Calculated properties

| Crystal | Symmetry | Method | Shear modulus [GPa] | Young's modulus [GPa] |
|---|---|---|---|---|
| K₂C₂O₄ (potassium oxalate) | Pbam | r2SCAN | 12 | 32 |